First-principles data

BiGa2N3 (space group P3m1) by MACE-MPA-0+D3(BJ) (machine-learned potential) (remark: without LO-TO splitting) => top zone-centre optical mode 665 cm^-1
vanadium ditelluride, sheet, on the lattice of TaTe2 by GGA-PBE (remark: without LO-TO splitting) => top zone-centre optical mode 265 cm^-1
WMoSe6 (space group P4/mmm) by PET-MAD-S 1.6 (machine-learned potential) (remark: without LO-TO splitting) => top zone-centre optical mode 284 cm^-1
MoCoCuAl6 (space group I4mm) by PET-OMat-S (machine-learned potential) (remark: without LO-TO splitting) => top zone-centre optical mode 339 cm^-1
Si2GeSn (space group R3m) by PET-MAD-S 1.6 (machine-learned potential) (remark: without LO-TO splitting) => top zone-centre optical mode 389 cm^-1
monoclinic indium monoselenide, +3.6% biaxial strain in the (001) plane by PBE+D3(BJ) (remark: without LO-TO splitting) => top zone-centre optical mode 196 cm^-1; vs expt.: unstrained InSe (γ (3R), R3m): highest zone-centre phonon 225 cm⁻¹ (single crystal, A1 nonpolar mode, Raman scattering)
ZrTiSi2 (space group Cmmm) by PET-MAD-S 1.6 (machine-learned potential) (remark: without LO-TO splitting) => top zone-centre optical mode 341 cm^-1
Sn4S7Se (space group R3m) by MACE-MPA-0 (machine-learned potential) (remark: without LO-TO splitting) => top zone-centre optical mode 310 cm^-1